Computed values

mBEEF run on InAl2NAs2 (space group P1) finished: density of states within about 0.4 eV of the Fermi level = 0.057 states/eV per atom
PBEsol+SOC run on CrRh3 (space group #221), (111)-oriented surface, film thickness 4.3 Å finished: largest spin moment on one atom = 2.548 μB, largest orbital moment on one atom, in size = 0.038 μB
HSE run on VGeO4 (space group #109), (110)-oriented surface, film thickness 4.4 Å finished: electron affinity = 4.85 eV
r²SCAN run on Na2Li2RuO4 (space group #12), Li-site Mg, on 1 of 6 sublattice sites (remark: not the ground state) finished: lattice constant a = 10.65 Å, lattice constant b = 3.186 Å, lattice constant c = 7.614 Å, mean distance from the doped site to its 4 nearest neighbours = 1.926 Å, change in volume per atom = 2.264 %
GGA-PBEsol run on SrUSe2O8 (space group #2), neutral O vacancy (site 2 of 8), vs. pure elements, 24 atoms/cell finished: formation energy = 4.13 eV
HSE12s run on Y2FeC2 (space group C2/m), (001) surface, 5.6 Å film (remark: doubtful) finished: work function = 2.19 eV
HSE run on K2ScTlI6 (space group R3), Te substituting for I (site 2 of 2), 1 in 24 finished: theoretical widest gap near the Fermi level = 1.505 eV, theoretical gap between filled and empty levels = 1.402 eV, net spin moment of the cell = 1 μB, largest spin moment on one atom = 0.535 μB
GAM run on Ru2Si (space group #62), Si-site Ag, on 1 of 8 sublattice sites (remark: doubtful: it includes the strain energy of another functional's geometry) finished: substitution energy = 5.54 eV
PBEsol+D3 run on Ba2SeTe (space group R-3m), (11-20) surface, 9.5 Å film finished: theoretical band gap = 2.20 eV
r²SCAN run on rubidium silver bismuth chloride (Rb2AgBiCl6) (space group #87), Cl-site O (4-fold site), on 1 of 18 sublattice sites finished: lattice constant a = 7.280 Å, lattice constant c = 10.98 Å, mean distance from the doped site to its 2 nearest neighbours = 2.103 Å, change in volume per atom = -3.687 %
GGA-PBEsol run on TaNbNi8Al2 (space group P-4m2) finished: volume = 12.1 Å³ per atom
GGA-PBEsol run on SrMgAgAl2 (space group Imm2), neutral Mg-on-Sr antisite, 25-atom cell, from the pure elements finished: formation energy = 1.59 eV